First-principles data

clean Mo(110) surface, C atom (bonded to H, 2 C and Zr; one of 5 alike) of intact adsorbed ZrCp(NMe2)3, surface concentration Γ = 0.89 nm⁻² | RPBE ΔSCF on r2SCAN+rVV10 geometries (remark: not checked against measurements; the hole is probably overscreened in this small cell; a charge-transfer final state, so the main line may lie higher) | core-level C 1s binding-energy shift (relative to C bonded to H, 2 C and Zr in gaseous ZrCp(NMe2)3, after adding the adsorbate-free surface's work function): -0.22 eV
ZnTe [F-43m], antiphase boundary on (110), after sliding sideways from the ideal structure, with 10×10²⁰ free holes per cm³ | HSE06 on r2SCAN geometries (remark: not checked against measurements; the cell has little or no gap) | fault energy: 987 mJ/m²
the gas-phase dissociative electron attachment e⁻ + CH2tBu → CH3C(CH)(CH3)2 + H⁻, parent molecule: neopentyl radical | B2GP-PLYP-D3(BJ)//ωB97X-D3(BJ) (remark: not checked against measurements; a ground state's spin is unsure) | thermochemical threshold energy at 0 K: 4.06 eV
CH3CH2C* → CH3CHC* + H* step on the Si-terminated PtSi(011) slab (axes b < a < c) | rev-vdW-DF2 (remark: this method missed its lab check; the surface itself rearranges) | activation barrier from the adsorbed reactant: 0.78 eV
Ti(OMe)4 adsorbed on α-quartz SiO2(0001) with 9.7 geminal silanols per nm², adsorbed as the whole molecule, 0.70 per square nanometre | RPBE-D3//r2SCAN+rVV10 (remark: the same calculation in r2SCAN+rVV10 missed its lab check; counts from the monomer, though the vapour can be largely dimers) | adsorption energy (negative if bound): -0.73 eV
Pt2Si [I4/mmm], in tension along [110], other stresses relaxed | r²SCAN (remark: this method missed its lab check; the crystal gives way abruptly) | ideal tensile strength (first peak of the true stress): 6.10 GPa
alpha-aluminium oxide, C_O defect, charge -1, spin 1/2, about C2 symmetry, nucleus: O with 4 Al at 1.85 to 1.96 Å, 2.73 Å from the atom with the most spin, mean of 2 alike | HSE | principal ¹⁷O hyperfine value (smallest in size): -25.2 MHz | principal ¹⁷O hyperfine value (middle in size): -25.3 MHz | principal ¹⁷O hyperfine value (largest in size): -42.0 MHz | core-polarization part of the isotropic ¹⁷O hyperfine coupling: 3.97 MHz
pre-reaction complex of the gas-phase reaction HF + Si(NH2)4 → NH3 + SiF(NH2)3, singlet; second reactant: a molecular model of an amino group; surface modeled: silicon nitride | ωB97M-V//ωB97X-D3(BJ) (remark: not checked against measurements) | enthalpy at 298 K relative to the separated reactants: -49.0 kJ/mol
Zn(SH) + H⁻ channel of DEA to gaseous ZnH(SH) | r2SCAN-D4//ωB97X-D3(BJ) (remark: not checked against measurements) | thermochemical threshold energy at 0 K: 2.60 eV
the gas-phase ion-pair formation e⁻ + RuO2H → RuO2⁺ + H⁻ + e⁻ | PBE0-D3(BJ)//ωB97X-D3(BJ) (remark: not checked against measurements) | thermochemical threshold energy at 0 K: 11.92 eV
alpha-beryllia, Zn_Be defect | DD-RSH-CAM (remark: not converged with the cell's size; a charge may not be stable; the host's gap may be too wide) | transition level above valence band (+2/+1): 0.27 eV | transition level below conduction band (+2/+1): 11.40 eV
bare Cu(100) surface, ordered monolayer of the thiol C11H24OS (R-SH → RS* + ½ H2, R = 11-hydroxyundecyl), packing density 4.51 molecules/nm², 2 per supercell | rev-vdW-DF2 (remark: without the metal adatoms that real thiolates bind) | number of gauche bonds in the tails: 0 per cell | mean number of bonds to the surface: 4 per molecule | mean bond length from the molecule's S to the surface's Cu: 2.37 Å
4H-silicon carbide, B_Si–C_i, 4H phase, q = +1, Si lattice site with 4 Si–C distances of 1.88–1.89 Å | r²SCAN | Bader charge of Si (mean over 4 atoms 3.1 Å from the defect's centre): 2.75 e | Bader charge of C (one atom 3.1 Å from the defect's centre): -2.73 e | Bader charge of Si (mean over 4 atoms 3.2 Å from the defect's centre): 2.74 e | Bader charge of C (one atom 3.7 Å from the defect's centre): -2.73 e
AlCl3 adsorbed on zinc-blende ZnS(110), with one H2S for each top Zn, a third of them split into SH and H, adsorbed as the whole molecule, 0.82 per square nanometre | r2SCAN+rVV10 | shortest bond from adsorbate Al to surface S: 2.33 Å | shortest hydrogen bond (S-H···Cl, from the surface's H to the acceptor): 2.30 Å | largest change in Al-Cl bond length on adsorption: 0.087 Å
the reactant complex of the gas-phase reaction CH3C(O)OH + cyclo[OSiH2OSiH2] → CH3C(O)OSiH2OSiH2OH, singlet; second reactant: a molecular model of a siloxane ring of two Si; surface modeled: silica | ωB97X-D3(BJ) | Si-O distance (bond that the reaction forms): 2.21 Å | Si-O Mayer bond order (bond that the reaction forms): 0.32
bare (101) surface of anatase TiO2, ordered monolayer of the sulfonic acid C18H38O3S (R-SO3H → RSO3* + H*, R = octadecyl, H* on a surface anion), packing density 2.58 molecules/nm², 1 per supercell | r2SCAN+rVV10 on rev-vdW-DF2 geometries (remark: this kind of calculation missed its lab check; such changes were mostly too negative) | change in work function on coating (the step in the vacuum level, with no band bending): -0.10 eV
Si–C bond cleavage by aqueous F⁻ in the low-k organosilicate cluster model SiF3-CH3, 2 extra explicit H2O, [etchant] = 1 M, associative pathway | ωB97M-V/C-PCM//B3LYP-D4 (remark: this method missed its lab check) | Gibbs energy of the reactant complex relative to the separated reactants (25 °C): 40.5 kJ/mol | Gibbs energy of the intermediate relative to the separated reactants (adduct, 25 °C): -23.3 kJ/mol | Gibbs energy of the second transition state relative to the separated reactants (Si-O forms, Si-C breaks and H transfer, 25 °C): 104.8 kJ/mol | Gibbs energy of the product complex relative to the separated reactants (25 °C): -128.7 kJ/mol
amorphous indium zinc oxide with an atomic In:Zn ratio of 1:3, Zn atom (neighbours O at 1.95, 1.96, 2.04 and 2.25 Å; nearest metal Zn at 2.64 Å; 1.75 Å from the defect) at an O vacancy (charge +1; the missing O was bonded to 2 In and 1 Zn; nearest metals Zn at 1.8 Å, In at 2.2 Å, In at 2.3 Å, Zn at 3.2 Å and Zn at 3.3 Å) | r²SCAN (remark: not checked against measurements; a learned potential made the glass; it may ionize in a larger cell; the isotropic part lacks core polarization; this form is never the stable one in HSE06) | isotropic ⁶⁷Zn hyperfine coupling: 11.1 MHz | principal ⁶⁷Zn hyperfine value (smallest in size): 6.7 MHz | principal ⁶⁷Zn hyperfine value (middle in size): 10.3 MHz | principal ⁶⁷Zn hyperfine value (largest in size): 16.4 MHz
Bi interstitial in carbon-doped oxide (SiCOH) with CH3:Si = 2:3, charge state q = -1, electron chemical potential at midgap, average over the cells' most stable sites | PBEsol on r2SCAN geometries (remark: not checked against measurements; the glass is a bond-switching model) | solution energy (against bulk Bi): 4.05 eV | solution energy (against a free Bi atom): 1.14 eV
amorphous Ga-Zn oxide (Ga:Zn = 1:2), O atom (bonded to 2 Ga and 1 Zn; 2.84 Å from the defect) at an O vacancy holding one H (charge -1; as H on metal; the missing O was bonded to 2 Ga and 2 Zn; nearest metals Ga at 1.8 Å, Zn at 2.6 Å, Zn at 2.8 Å, Zn at 3.3 Å and Zn at 3.4 Å) | r²SCAN (remark: not checked against measurements; a learned potential made the glass; metals trap two of the electrons, and in HSE06 such forms are almost never as stable as charge +1; includes a lasting rearrangement of the glass; without the cell's charged background, about 0.2 eV higher per unit of positive charge; with the core hole its sign may differ) | initial-state O 1s binding-energy shift (relative to its element's mean in the defect-free film): 0.13 eV | initial-state O 1s binding-energy shift (relative to the same atom without the defect): -0.16 eV
free-standing 2H-WS2 monolayer with Si at the W site | rev-vdW-DF2 (remark: such values missed their lab check) | transition level above valence band (-1/-2): 1.81 eV | transition level below conduction band (-1/-2): 0.05 eV | transition level relative to the vacuum level (-1/-2): -4.11 eV
RhCl(CO)2 on CO-precovered Rh(111) (7.9 CO/nm²), A = 1.01 nm² | optB88-vdW//rev-vdW-DF2 (remark: the same calculation in rev-vdW-DF2 missed its lab check on clean surfaces; an adsorbed state may be short-lived) | adsorption energy (negative if bound): -2.35 eV | change in adsorption energy from the clean surface (positive if weaker): 1.19 eV
H-passivated Si(001) (2×1) in which the first atom's dimer partner is one As atom, reaction H* + H* → H2(g) (recombinative desorption) at neighbouring atoms of two dimers in one row (Si-H and Si-H), As not H-terminated, 2.36 nm² slab cell | transition-state theory on r2SCAN+rVV10 (remark: this method missed its lab check on barriers) | log10 of the rate constant of crossing the barrier in s⁻¹ (400 °C): -3.1 | log10 of the rate constant of crossing the barrier in s⁻¹ (600 °C): 0.8 | log10 of the rate constant of crossing the barrier in s⁻¹ (800 °C): 3.4 | log10 of the rate constant of crossing the barrier in s⁻¹ (1000 °C): 5.1
amorphous Si3N4 surface with 4.3 NH2 nm⁻² and 4.3 NH nm⁻², RuO4 adsorbed on a full inhibitor layer of benzenethiol (bound by PhSH + NH2* → C6H5S* + NH3; 3.4 per nm²), supercell area of 1.16 nm² | optB88-vdW//r2SCAN+rVV10 (remark: not checked against measurements; one patch of a glass that a learned potential made; the slab has a lower form) | molecular adsorption energy (negative if bound): -0.43 eV